Calculated properties

Calculations on a neutral vacancy on the O sublattice (V_{O}) in barium carbonate in Pmmn, orthorhombic (Wyckoff position 2b (0.25, 0.75, 0.22), in the O-rich limit) with r2SCAN yield a unrelaxed formation energy of 5.07 eV and a change of net moment of 0.0 μB.
With r2SCAN+rVV10 with HSE06 band edges, we obtain for In vacancy in CdInPS in R3m (in the growth that favours it most) (remark: further charges may be stable) a formation energy with Fermi level in mid gap of 2.67 eV.
With r2SCAN, we obtain for the La₂₁Mn₈C₁₂Bi₇ (111) surface in Fm3̄m, cubic (Mn-terminated, with 3 C beneath) a work function of 2.9 eV.
Calculations on a vacancy on the Si sublattice (V_{Si}) in orthorhombic bismuth metasilicate in Cmc2₁, orthorhombic with r2SCAN with HSE06 band edges yield a unpaired electrons (charge -2) of 0.00 and a unpaired electrons (charge -4) of 0.00.
With r2SCAN, we obtain for a random alloy of Gd2Ti0.5Ru1.5O7 in Fd-3m a mixing energy of 8.6 meV/atom, an interaction parameter of 0.251 eV per shared site, a density of 7.49 g/cm³ and a volume above Vegard's law of 0.1 %.
With DD-RSH-CAM, we obtain for a vacancy on the S sublattice (V_{S}) in Ag₂InBS₄ in I4̄, tetragonal a transition level above valence band (+2/0) of 0.80 eV and a transition level below conduction band (+2/0) of 1.72 eV.
Calculations on EuCuGa₃ in I4mm, tetragonal with r2SCAN yield a net magnetic moment of 0.0 μB per atom.
Calculations on the Y₂RhGa₃ (001) surface in Cm, monoclinic (YRh-terminated, with Ga beneath) with r2SCAN yield a work function of 3.0 eV.
With r2SCAN+rVV10, we obtain for chromium difluoride dioxide in P2₁/c, monoclinic an energy above hull of 115 meV/atom, a cohesive energy of 4.27 eV/atom and a density of 3.31 g/cm³.
With HSE06, we obtain for the La₂NCl₃ (110) surface in Ibam, orthorhombic (terminated by a half-occupied layer of Cl, with Cl beneath, from the bulk band edges) an electron affinity of 2.2 eV.
With r2SCAN+rVV10, we obtain for the (001) surface of AgCuIn2Te4 in I-4 (ending in half a plane of Te over CuIn, from the bulk band edges) an ionization potential of 4.6 eV.
Calculations on Mg substituting for Al (Mg_{Al}) in InAlO₃ in P6₃/mmc, hexagonal (at the allowed chemical potentials that minimize its formation energy) with r2SCAN with HSE06 band edges (remark: further charges may be stable) yield a formation energy with Fermi level at valence band top (charge +1) of 2.17 eV, a formation energy with Fermi level at valence band top (charge 0) of 1.34 eV and a formation energy with Fermi level at valence band top (charge -1) of 2.75 eV.